First-principles data

r2SCAN predicts that Cu substituting for Si at the Σ19 (331)[1-10] symmetric tilt grain boundary in diamond-cubic Si (substituting on the most open Si site, charge 0, one solute atom per 0.97 nm²) (remark: not checked against measurements) has an E_seg relative to a substitutional site in bulk Si (negative if bound) of -0.42 eV.